Relaxed structures from a DFT study of As on Si's site next to Ga on Si's site in SiO2 (P3221)

They can include metastable forms, forms that only their symmetry keeps from distorting, and reference structures, such as a clean host or a free molecule. Many lattices were held, and may come from another functional. Learned potentials proposed many of the starting structures, and made any amorphous part.

A supercell with the defect (1 As, 1 Ga, 96 O and 46 Si atoms, charge +1, net moment 1 μB), relaxed in HSE06:
144
Lattice="-12.2981 4.2602 0 -2.4596 -12.7805 0 7.3788 4.2602 10.8321" pbc="T T T"
Si -13.427 -6.276 0.005
Si -8.528 -6.262 0.018
Si -3.628 -6.262 0
Si -8.528 2.262 0.014
O -4.619 -10.272 0.618
O -4.581 -1.762 0.609
O -11.986 2.589 0.602
O -11.973 -6.072 0.651
O -7.078 -6.014 0.669
O -2.17 -6.002 0.653
O -9.507 -1.775 0.661
O -7.075 2.494 0.655
O -2.161 -11.031 1.141
O -9.526 -6.845 1.148
O -4.618 -6.775 1.159
O -7.027 -2.509 1.158
O -2.117 -2.477 1.162
O -11.986 -2.412 1.176
O -9.535 1.806 1.2
O -4.615 1.77 1.171
Si -3.616 -10.769 1.781
Si -10.972 -6.595 1.806
Si -6.069 -6.526 1.817
Si -1.158 -6.534 1.779
Si -8.488 -2.31 1.798
Si -3.59 -2.245 1.786
Si -6.071 2.001 1.821
Si -11.001 2.086 1.759
O -11.574 0.622 2.286
O -11.546 -7.96 2.449
O -8.967 -3.73 2.389
O -4.087 -3.641 2.421
O -1.679 0.635 2.437
O -6.592 -7.905 2.46
O -1.651 -7.893 2.457
O -6.587 0.611 2.458
O -3.538 -9.645 2.936
O -10.865 -5.482 2.962
O -5.956 -5.41 2.978
O -1.167 -5.409 3.014
O -8.429 -1.206 2.987
O 1.318 -1.173 3.013
O -3.535 -1.132 2.96
O -6.007 3.117 2.986
Si -9.953 -4.289 3.547
Si -7.537 -8.508 3.621
Si -2.602 -8.526 3.61
Si -5.007 -4.268 3.591
As -0.197 -4.165 3.592
Si -7.515 -0.03 3.609
Si -2.634 0.045 3.593
Si -10.011 4.235 3.635
O -10.902 -3.095 4.027
O -1.23 -2.955 4.132
O -8.473 -7.352 4.242
O -5.934 -3.117 4.235
O -3.576 1.188 4.216
O -3.521 -7.376 4.257
O -8.468 1.097 4.257
O 1.351 1.111 4.276
O -4.051 -4.865 4.748
O -1.671 -9.158 4.761
O -9.06 -4.843 4.784
O -6.59 -0.638 4.791
O -1.708 -0.53 4.8
O -9.078 3.595 4.782
O -4.149 3.671 4.799
O 0.776 -4.609 4.854
Si -3.566 -6.252 5.416
Ga 1.215 -6.306 5.417
Si -8.534 -6.237 5.408
Si -6.019 -2.011 5.393
Si -1.185 -1.903 5.431
Si -8.543 2.217 5.42
Si 1.29 2.246 5.426
Si -3.624 2.278 5.411
O -7.07 -6.003 6.044
O -2.092 -6.032 6.043
O 0.303 -1.787 6.006
O 2.756 2.48 6.047
O -4.6 -1.741 6.088
O -9.328 -1.599 6.116
O -7.098 2.476 6.077
O -2.166 2.484 6.062
O -7.028 -2.589 6.546
O -4.592 -6.714 6.572
O 2.741 -2.563 6.567
O -2.153 -2.486 6.569
O -4.622 1.751 6.564
O 0.287 1.769 6.597
O -7.071 6.038 6.575
O 0.325 -6.812 6.84
Si -6.061 -6.504 7.199
Si -3.603 -2.26 7.247
Si 1.286 -2.292 7.201
Si -6.066 2.003 7.222
Si -1.176 1.986 7.237
Si 3.76 1.985 7.206
Si -1.182 -6.53 7.298
Si -8.385 -2.325 7.333
O 3.216 -7.913 7.847
O 0.74 -3.67 7.832
O 3.253 0.597 7.845
O -4.114 4.89 7.839
O -1.798 -7.894 7.881
O -4.116 -3.654 7.86
O -6.571 0.616 7.878
O -1.685 0.592 7.874
O 1.364 -1.156 8.344
O -6.009 -5.391 8.371
O -1.193 -5.378 8.438
O 3.921 -5.444 8.444
O -3.537 -1.161 8.42
O -5.978 3.121 8.382
O -1.139 3.079 8.425
O 3.805 3.106 8.37
Si 2.26 -8.53 9.019
Si -5.06 -4.266 9.02
Si -0.189 -4.262 9.023
Si 2.303 -0.016 8.996
Si -5.032 4.267 9.009
Si -7.466 0.017 9.068
Si -2.608 -0.007 9.058
Si -0.209 4.232 9.061
O -5.999 -3.105 9.641
O -1.068 -3.073 9.649
O 1.383 1.134 9.646
O 1.356 -7.381 9.674
O 3.854 -3.135 9.685
O -3.55 1.135 9.695
O -5.965 5.403 9.671
O -1.142 5.358 9.736
O -4.139 -4.886 10.19
O 0.768 -4.882 10.168
O -6.534 -0.603 10.222
O -1.687 -0.612 10.236
O 3.229 -0.641 10.164
O 0.781 3.627 10.183
O 5.687 3.647 10.156
O -4.081 3.658 10.164
Si 1.292 -6.253 10.829
Si -3.579 2.281 10.83
Si 1.331 2.252 10.811
Si 6.233 2.283 10.803
